DFT (r2SCAN) gives hexagonal pentatitanium trisilicide a width of the hyperbolic range of photon energy of 0.00 eV, a chroma C* of 6, a lightness L* of 79, a redness a* of 1, a yellowness b* of 6 and a least plasma energy over polarisations of 2.23 eV.